Simulation summary

compound & space group & theory & result \\
\hline
orthorhombic lithium indium antimonide LiInSb$_{4}$ & F222 & r2SCAN+rVV10 & D$_{calc}$ 5.43 g cm⁻³; energy above the convex hull of competing phases 44 meV/atom; cohesive energy E$_{c}$ 2.75 eV atom⁻¹ \\
tetragonal UBa$_{2}$LiO$_{4}$N & P4/mmm & DFT-r2SCAN & D$_{calc}$ 6.74 g cm⁻³; cohesive energy E$_{c}$ 5.71 eV atom⁻¹ \\